DFT results

ωB97M-V//ωB97X-D3(BJ) gives gaseous CoH2Cl (name: chlorodihydridocobalt) (remark: a ground state's spin is unsure; a species has a lower, rearranged form; spin-contaminated) a Co 3d component of the MO emptied upon vertical ionization of 91 %, a Cl 3p component of the MO emptied upon vertical ionization of 8 % and a root-mean-square radius of the orbital emptied on vertical ionisation of 0.9 Å.

harmonic transition-state theory on rev-vdW-DF2 predicts that the reaction CH3CH* + O* → CH2CH* + OH* on Cu(111) (remark: this method missed its lab check on barriers) has a log10(kf/s⁻¹) at 200 °C, per site at unit coverages of 7.1, a log10(kf/s⁻¹) at 300 °C, per site at unit coverages of 8.0, a log10(kf/s⁻¹) at 400 °C, per site at unit coverages of 8.7 and a base-10 logarithm of the per-site reverse rate constant in s⁻¹ at 300 °C and unit coverages of 4.1.

detailed balance with unit sticking on rev-vdW-DF2 predicts that Al(N(CH3)2)2(acac)* on Al–Sc-terminated Al3Sc(111) (acac: acetylacetonate) (remark: this method missed its lab check on binding energies) has a log10 k_des (s⁻¹) at 200 °C of -0.8, a log10 k_des (s⁻¹) at 300 °C of 2.9 and a log10 k_des (s⁻¹) at 400 °C of 5.5.

HSE06 on r2SCAN geometries gives an H atom (neighbours Ga at 1.69 Å (which has 3 O), Zn at 1.75 Å (3 O); nearest O at 2.77 and 2.88 Å) at an O vacancy holding two H (charge +2; as one H on metal and a hydroxyl; the missing O was bonded to 1 Ga and 2 Zn; nearest metals Ga at 1.8 Å, Zn at 1.9 Å, Zn at 2.9 Å, Ga at 3.3 Å and Zn at 3.4 Å) in amorphous In-Ga-Zn oxide (In:Ga:Zn = 1:1:4) (remark: such values missed their lab check, which had only other elements; a learned potential made the glass) a ²H quadrupole coupling constant C_Q of 0.062 MHz and an asymmetry parameter of the nuclear quadrupole interaction of 0.38.

r2SCAN + transition-state theory predicts that interstitial H in amorphous In-Ga-Zn oxide (In:Ga:Zn = 2:2:1) (168-atom sample no. 6) (remark: a learned potential made the glass; the activation energy is too high, to judge by measurements; corrected for the glass's own relaxation) has a log10 diffusion coefficient (cm²/s) of the defect with charge +1 at T = 100 °C of -19.0, a log10 diffusion coefficient (cm²/s) of the defect with charge +1 at T = 200 °C of -15.2, a log10 diffusion coefficient (cm²/s) of the defect with charge +1 at T = 300 °C of -12.8 and a log10 diffusion coefficient (cm²/s) of the defect with charge +1 at T = 400 °C of -11.1.

DFT (r2SCAN) gives He migration by the interstitial mechanism in monoclinic HfO2 (space group P21/c) (path: the lowest for long-range travel within one plane, charge 0) (remark: not checked against measurements) a lowest principal component of the activation elastic dipole tensor, transition state minus the orientation average of the ground state (positive if the crystal expands) of 1.2 eV, a middle eigenvalue of ΔP = P_saddle − ⟨P_ground state⟩, with ⟨ ⟩ the average over orientations (positive for lattice expansion) of 7.2 eV and a largest principal value of the saddle-point elastic dipole tensor relative to the orientationally averaged ground-state dipole tensor (positive for lattice expansion) of 10.1 eV.

LAK on r2SCAN geometries gives an O atom (bonded to 4 In; 3.58 Å from the defect) at interstitial H (charge -1; as a hydroxyl; nearest metals In at 2.6 Å, In at 2.7 Å, In at 2.8 Å, In at 2.9 Å and In at 3.0 Å) in amorphous In2O3 (remark: such values missed their lab check; a learned potential made the glass; metals trap two of the electrons, and in HSE06 such forms are almost never as stable as charge +1; includes a lasting rearrangement of the glass) a C_Q (e²qQ/h) of ¹⁷O of 1.66 MHz.

r2SCAN+rVV10 predicts that Gd-doped wurtzite GaN with Gd on 33.3% of cation sites (stress-free, one quasi-random Ga32Gd16N48 cell) has a mean in-plane Born effective charge of Ga (plane normal to c) of 2.73 e, an average Born effective charge of Ga along the c axis of 2.80 e, a mean in-plane Born effective charge of Gd (plane normal to c) of 3.21 e, an average Born effective charge of Gd along the c axis of 3.46 e, a mean in-plane Born effective charge of N (plane normal to c) of -2.89 e and an average Born effective charge of N along the c axis of -3.02 e.